Simulation summary

We ran WC on trigonal SrBa2S3 [P-3m1] (remark: without LO-TO splitting) and found that its maximum zone-center phonon frequency (no LO-TO splitting) is 248 cm⁻¹.